Computed values

formula  space group  functional  result
Ba3Ca3As4P2  R32  MACE-MPA-0 (machine-learned potential)  polycrystalline transverse sound velocity 2.277 km/s; Debye temperature from elastic constants 240.9 K
monoclinic Sc₆O₃N₂  C2/m  OFR2  formation enthalpy -2.52 eV per atom